Computed values

1. Cs3Te2S (P-62m): r2SCAN+rVV10 electric field gradient (EFG) Vzz at tellurium nuclei 85.6 ×10²¹ V/m², Te quadrupolar asymmetry parameter ηQ 0.00, electric field gradient (EFG) Vzz at sulfur nuclei 27.9 ×10²¹ V/m², S quadrupolar asymmetry parameter ηQ 0.00, abs(CQ) for S 46.8 MHz, highest NQR transition frequency for S 23.4 MHz
2. Co2NiIrAl4 (R-3m): r²SCAN electric field gradient (EFG) Vzz at cobalt nuclei 0.10 ×10²¹ V/m², Co quadrupolar asymmetry parameter ηQ 0.01, abs(CQ) for Co 1.00 MHz, highest NQR transition frequency for Co 0.215 MHz, electric field gradient (EFG) Vzz at nickel nuclei -1.58 ×10²¹ V/m², Ni quadrupolar asymmetry parameter ηQ 0.45
3. Ga₄Cu₃PdSr₂ (P4̄m2): r²SCAN electric field gradient (EFG) Vzz at strontium nuclei -0.42 ×10²¹ V/m², Sr quadrupolar asymmetry parameter ηQ 0.34, abs(CQ) for Sr 3.07 MHz, highest NQR transition frequency for Sr 0.507 MHz, electric field gradient (EFG) Vzz at palladium nuclei 5.24 ×10²¹ V/m², Pd quadrupolar asymmetry parameter ηQ 0.00
4. SnCdLi₂S₄ (Pmn2₁): r²SCAN electric field gradient (EFG) Vzz at tin nuclei -0.47 ×10²¹ V/m², Sn quadrupolar asymmetry parameter ηQ 0.61
5. WLuO₄Cl (P1̄): r²SCAN electric field gradient (EFG) Vzz at lutetium nuclei -11.1 ×10²¹ V/m², Lu quadrupolar asymmetry parameter ηQ 0.45, abs(CQ) for Lu 935 MHz, highest NQR transition frequency for Lu 196 MHz, electric field gradient (EFG) Vzz at tungsten nuclei 8.73 ×10²¹ V/m², W quadrupolar asymmetry parameter ηQ 0.79
6. K2CaUTe4 (P2/m): r2SCAN+rVV10 electric field gradient (EFG) Vzz at calcium nuclei 0.29 ×10²¹ V/m², Ca quadrupolar asymmetry parameter ηQ 0.37, abs(CQ) for Ca 0.290 MHz, highest NQR transition frequency for Ca 0.061 MHz
7. TiFeCu₆Se₈ (P4̄2m): r²SCAN electric field gradient (EFG) Vzz at iron nuclei -0.54 ×10²¹ V/m², Fe quadrupolar asymmetry parameter ηQ 0.00, electric field gradient (EFG) Vzz at titanium nuclei 0.11 ×10²¹ V/m², Ti quadrupolar asymmetry parameter ηQ 0.00, abs(CQ) for Ti 0.659 MHz, highest NQR transition frequency for Ti 0.141 MHz
8. Pd₇Zr (I4/mmm): r²SCAN electric field gradient (EFG) Vzz at zirconium nuclei -0.63 ×10²¹ V/m², Zr quadrupolar asymmetry parameter ηQ 0.00, abs(CQ) for Zr 2.69 MHz, highest NQR transition frequency for Zr 0.807 MHz